Simulation summary

crystal & method & valence-band edge of SiC above that of CsPbF3 [eV] \\
\hline
4H SiC(10-10) on Pm-3m CsPbF3(100) & r2SCAN+rVV10 with HSE06 band edges & 0.28 \\